DFT results

Calculations on 2H-MoTe2 (P63/mmc) with 12.5% of the Mo atoms replaced by Ta (1.6×10²¹ cm⁻³) (bulk layered structure, periodically repeated neutral impurities, r2SCAN+rVV10 lattice of the pure host, spin-orbit coupling not included) with HSE06 on r²SCAN+rVV10 geometries (remark: not checked against measurements; the band is ill-defined at some k-points) yield a projection of the band onto Ta atoms at the Fermi surface of 11 %.